* hafnon (HfSiO4), F–vacancy defect pair (F_O–V_Hf), in its lowest form at each charge: HSE06 (remark: not checked against measurements) transition level above valence band (-1/-3) 1.93 eV, pressure coefficient of the transition level's height above the valence band (-1/-3) 15 meV/GPa, pressure coefficient of the transition level's depth below the conduction band (-1/-3) 10 meV/GPa
* H adatom on a freestanding 2H-WS2 monolayer: r2SCAN+rVV10 + spin-orbit coupling (remark: the same atoms are lower as another defect; such values missed their lab check) transition level above valence band (+1/0) 0.80 eV, transition level below conduction band (+1/0) 0.91 eV, transition level relative to the vacuum level (+1/0) -4.93 eV
* free-standing 2H-MoS2 monolayer with Nb at the Mo site: dielectric-dependent range-separated hybrid r2SCAN (remark: such values missed their lab check) transition level above valence band (+1/0) 0.13 eV, transition level below conduction band (+1/0) 2.62 eV, transition level relative to the vacuum level (+1/0) -6.53 eV, transition level above valence band (0/-1) 0.96 eV, transition level below conduction band (0/-1) 1.80 eV, transition level relative to the vacuum level (0/-1) -5.70 eV
* N_O in amorphous In-Ga-Zn-O (In:Ga:Zn = 1:1:2), at an O site originally bonded to Zn at 1.93 Å, Zn at 2.01 Å, In at 2.08 Å, Zn at 2.11 Å: r2SCAN (remark: a learned potential made the glass; not checked against measurements, and a related check on crystals missed; one site in one model) transition level above valence band (+1/-1) 0.93 eV